Computed values

When a free-standing (100) film of 6 cation layers cut from polar orthorhombic (Pca21) Hf0.5Zr0.5O2 (polar axis c, Hf and Zr in alternate planes, 1×2 cell, bare, doped with 1 Ta for Hf and 1 N for O per 51 Å² cell, dopants in the second cation layer at the face with the lower vacuum level before doping) is calculated with one-shot HSE06 on r2SCAN+rVV10 orbitals and geometries (remark: not checked against measurements; the doped film is only metastable), the doping energy with monoclinic TaON as Ta reservoir and monoclinic HfO2 as product phase is 0.335 eV per Ta.